DFT results

C16H12CdN6S4 [P21/c]; r²SCAN+rVV10 shifted to the HSE06 gap; refractive index at long wavelengths: 1.95; electronic permittivity: 3.79; refractive index at 589 nm: 2.11; birefringence at long wavelengths: 0.258; birefringence at 589 nm: 0.427; onset of direct absorption at 1 per μm: 2.27 eV
Ga2NpF6 [P-3m1]; r²SCAN+rVV10 shifted to the HSE06 gap; refractive index at long wavelengths: 1.84; electronic permittivity: 3.39; refractive index at 589 nm: 2.19; birefringence at long wavelengths: 0.107; birefringence at 589 nm: 0.042; onset of direct absorption at 1 per μm: 2.11 eV
Os2K3RbO6 [P-3]; r²SCAN shifted to the HSE06 gap; refractive index at long wavelengths: 1.73; electronic permittivity: 2.99; refractive index at 589 nm: 1.77; birefringence at long wavelengths: 0.103; birefringence at 589 nm: 0.104; Abbe number: 27
YbCN2 [Pnma]; r²SCAN shifted to the HSE06 gap+SOC; refractive index at long wavelengths: 2.46; electronic permittivity: 6.07; refractive index at 589 nm: 3.24; birefringence at long wavelengths: 0.429; birefringence at 589 nm: 0.525; onset of direct absorption at 1 per μm: 2.14 eV
IrMnLi4O6 [C2]; r²SCAN+U shifted to the HSE06 gap; refractive index at long wavelengths: 2.34; electronic permittivity: 5.47; refractive index at 589 nm: 2.46; birefringence at long wavelengths: 0.285; birefringence at 589 nm: 0.434; onset of direct absorption at 1 per μm: 1.81 eV
Li3Na5Cl8 [R-3m]; r²SCAN shifted to the HSE06 gap; refractive index at long wavelengths: 1.63; electronic permittivity: 2.64; refractive index at 589 nm: 1.64; birefringence at long wavelengths: 0.000; birefringence at 589 nm: 0.000; Abbe number: 50
C6H8ClNO2 [P-1]; r²SCAN+rVV10 shifted to the HSE06 gap; refractive index at long wavelengths: 1.77; electronic permittivity: 3.14; refractive index at 589 nm: 1.82; birefringence at long wavelengths: 0.332; birefringence at 589 nm: 0.389; Abbe number: 22
K2PdS2O8 [P-1]; r²SCAN shifted to the HSE06 gap; refractive index at long wavelengths: 1.62; electronic permittivity: 2.61; refractive index at 589 nm: 1.65; birefringence at long wavelengths: 0.153; birefringence at 589 nm: 0.186; Abbe number: 28
C14H13BrN2O2S [P-1]; r²SCAN+rVV10 shifted to the HSE06 gap; refractive index at long wavelengths: 1.83; electronic permittivity: 3.36; refractive index at 589 nm: 1.90; birefringence at long wavelengths: 0.251; birefringence at 589 nm: 0.328; Abbe number: 14
Ti3O5 [Cmc21]; r²SCAN+U shifted to the HSE06 gap; refractive index at long wavelengths: 2.36; electronic permittivity: 5.58; refractive index at 589 nm: 2.46; birefringence at long wavelengths: 0.259; birefringence at 589 nm: 0.187; onset of direct absorption at 1 per μm: 1.57 eV [measured: Ti3O5 (C2/m): refractive index 2.32 (at 589 nm, greatest principal value)]
CdAgKSe2 [Cmme]; r²SCAN+rVV10 shifted to the HSE06 gap; refractive index at long wavelengths: 2.37; electronic permittivity: 5.63; refractive index at 589 nm: 2.55; birefringence at long wavelengths: 0.134; birefringence at 589 nm: 0.213; onset of direct absorption at 1 per μm: 2.85 eV
TlK3F4 [I4/mmm]; r²SCAN shifted to the HSE06 gap+SOC; refractive index at long wavelengths: 1.60; electronic permittivity: 2.57; refractive index at 589 nm: 1.63; birefringence at long wavelengths: 0.021; birefringence at 589 nm: 0.027; Abbe number: 28
GaCuBr4 [P-42c]; r²SCAN+rVV10 shifted to the HSE06 gap; refractive index at long wavelengths: 1.95; electronic permittivity: 3.79; refractive index at 589 nm: 2.00; birefringence at long wavelengths: 0.025; birefringence at 589 nm: 0.036; Abbe number: 21
K4CaC3N6 [Im-3m]; r²SCAN shifted to the HSE06 gap; refractive index at long wavelengths: 1.78; electronic permittivity: 3.16; refractive index at 589 nm: 1.82; Abbe number: 27; onset of direct absorption at 1 per μm: 5.29 eV; theoretical onset above band gap: 0.37 eV
MnRbP [P4/nmm]; r²SCAN+rVV10 shifted to the HSE06 gap; refractive index at long wavelengths: 2.68; electronic permittivity: 7.19; refractive index at 589 nm: 3.29; birefringence at long wavelengths: 0.250; birefringence at 589 nm: 0.583; onset of direct absorption at 1 per μm: 1.98 eV
orthorhombic CrBiO3; r²SCAN+U shifted to the HSE06 gap; refractive index at long wavelengths: 2.53; electronic permittivity: 6.40; refractive index at 589 nm: 2.64; birefringence at long wavelengths: 0.027; birefringence at 589 nm: 0.031; Abbe number: 18
RhTl3Na2F9 [P-3m1]; r²SCAN shifted to the HSE06 gap; refractive index at long wavelengths: 2.38; electronic permittivity: 5.65; refractive index at 589 nm: 1.55; birefringence at long wavelengths: 0.751; birefringence at 589 nm: 0.377; onset of direct absorption at 1 per μm: 0.81 eV
Na3SnSiO7B [P21/m]; r²SCAN shifted to the HSE06 gap; refractive index at long wavelengths: 1.61; electronic permittivity: 2.58; refractive index at 589 nm: 1.62; birefringence at long wavelengths: 0.047; birefringence at 589 nm: 0.049; Abbe number: 56
V3O4F2 [P1]; r²SCAN+U shifted to the HSE06 gap; refractive index at long wavelengths: 2.82; electronic permittivity: 7.93; refractive index at 589 nm: 2.21; birefringence at long wavelengths: 1.217; birefringence at 589 nm: 0.695; onset of direct absorption at 1 per μm: 1.23 eV
K4Sr2SiP4 [Cc]; r²SCAN+rVV10 shifted to the HSE06 gap; refractive index at long wavelengths: 2.46; electronic permittivity: 6.03; refractive index at 589 nm: 2.80; birefringence at long wavelengths: 0.039; birefringence at 589 nm: 0.088; onset of direct absorption at 1 per μm: 1.72 eV
Cs2UF6 [P-3m1]; r²SCAN+U shifted to the HSE06 gap; refractive index at long wavelengths: 1.53; electronic permittivity: 2.34; refractive index at 589 nm: 1.54; birefringence at long wavelengths: 0.022; birefringence at 589 nm: 0.023; Abbe number: 72
AuAsF6 [Ia-3]; r²SCAN shifted to the HSE06 gap+SOC; refractive index at long wavelengths: 1.63; electronic permittivity: 2.65; refractive index at 589 nm: 1.68; onset of direct absorption at 1 per μm: 2.53 eV; theoretical onset above band gap: 0.47 eV; onset of direct absorption at 10 per μm: 5.44 eV
Bi5O7F [P-1]; r²SCAN+rVV10 shifted to the HSE06 gap; refractive index at long wavelengths: 2.26; electronic permittivity: 5.12; refractive index at 589 nm: 2.36; birefringence at long wavelengths: 0.097; birefringence at 589 nm: 0.116; Abbe number: 18
Ca5BaAs4 [C2/m]; r²SCAN+rVV10 shifted to the HSE06 gap; refractive index at long wavelengths: 2.73; electronic permittivity: 7.46; refractive index at 589 nm: 3.29; birefringence at long wavelengths: 0.055; birefringence at 589 nm: 0.298; onset of direct absorption at 1 per μm: 1.70 eV
InSrIO6 [P-31c]; r²SCAN shifted to the HSE06 gap; refractive index at long wavelengths: 1.79; electronic permittivity: 3.19; refractive index at 589 nm: 1.81; birefringence at long wavelengths: 0.044; birefringence at 589 nm: 0.046; Abbe number: 43
ScMnKS3 [Cmcm]; r²SCAN shifted to the HSE06 gap; refractive index at long wavelengths: 2.29; electronic permittivity: 5.23; refractive index at 589 nm: 2.45; birefringence at long wavelengths: 0.258; birefringence at 589 nm: 0.377; Abbe number: 8.5
WFr2OCl5 [I4mm]; r²SCAN+U+rVV10 shifted to the HSE06 gap; refractive index at long wavelengths: 1.86; electronic permittivity: 3.47; refractive index at 589 nm: 1.92; birefringence at long wavelengths: 0.026; birefringence at 589 nm: 0.027; Abbe number: 20
MnYNaBr6 [P-31c]; r²SCAN+U+rVV10 shifted to the HSE06 gap; refractive index at long wavelengths: 1.86; electronic permittivity: 3.44; refractive index at 589 nm: 1.90; birefringence at long wavelengths: 0.022; birefringence at 589 nm: 0.025; Abbe number: 29
CuPr2BaO5 [P4/mbm]; r²SCAN shifted to the HSE06 gap; refractive index at long wavelengths: 2.09; electronic permittivity: 4.37; refractive index at 589 nm: 2.15; birefringence at long wavelengths: 0.015; birefringence at 589 nm: 0.028; Abbe number: 27
IrInF6 [C2/m]; r²SCAN shifted to the HSE06 gap+SOC; refractive index at long wavelengths: 1.66; electronic permittivity: 2.77; refractive index at 589 nm: 1.69; birefringence at long wavelengths: 0.144; birefringence at 589 nm: 0.168; Abbe number: 32
V2MnO6 [P-31m]; r²SCAN+U shifted to the HSE06 gap; refractive index at long wavelengths: 3.16; electronic permittivity: 10.0; refractive index at 589 nm: 4.49; birefringence at long wavelengths: 0.180; birefringence at 589 nm: 0.061; onset of direct absorption at 1 per μm: 1.69 eV
LaB2O4Cl [P-1]; r²SCAN shifted to the HSE06 gap; refractive index at long wavelengths: 1.75; electronic permittivity: 3.05; refractive index at 589 nm: 1.77; birefringence at long wavelengths: 0.044; birefringence at 589 nm: 0.044; Abbe number: 59